Calculated properties

crystal, case, theory, E_bind (energy cost of separating the pair) for Sc_Hf^{-1} + H_i^{+1} → (Sc_Hf–H_i)^{0} [eV], E_bind (energy cost of separating the pair) for Sc_Hf^{-1} + H_i^{-1} → (Sc_Hf–H_i)^{-2} [eV]
monoclinic HfO2, H at an interstitial site next to a Sc-on-Hf substitution, DFT (r2SCAN), 0.49, -0.13